{"formula": "Ca3Ni7Si2", "sg": "R-3m", "xc": "r2SCAN", "heat of formation [eV/atom]": -0.38}
{"formula": "AgAlSe2O8", "sg": "C2/m", "xc": "HSE06", "heat of formation [eV/atom]": -1.12}
{"formula": "Pt4Ag5", "sg": "I4/mmm", "xc": "r2SCAN", "heat of formation [eV/atom]": 0.00}
{"formula": "GeSi2", "sg": "#141", "case": "(101) surface plane, 15.2 Å film with H-terminated surfaces", "xc": "HSE12s", "calculated bandgap [eV]": 1.47}
{"formula": "sulphotsumoite (Bi3Te2S)", "xc": "rVV10", "lattice parameter a [Å]": 4.416, "c [Å]": 23.68, "measured": "a = 4.316, c = 23.43 Å (sulphotsumoite)"}
{"formula": "HfPtAl", "sg": "#157", "case": "neutral vacancy on the Pt sublattice (next to 6 Al and 3 Hf), 27 atoms per supercell, pure elements as reference", "xc": "SCAN+rVV10", "remark": "doubtful: it includes the strain energy of another functional's geometry", "energy of formation [eV]": 4.67}
{"formula": "Ti4CrGa3", "sg": "#139", "case": "(100) surface plane, d_slab = 4.3 Å", "xc": "HSE06", "average DOS within approximately ±0.2 eV of the Fermi level [states/eV per atom]": 0.814}
{"formula": "Fe7Co", "sg": "#139", "case": "(100) surface plane, d_slab = 9.9 Å", "xc": "MS0", "work function φ [eV]": 4.61}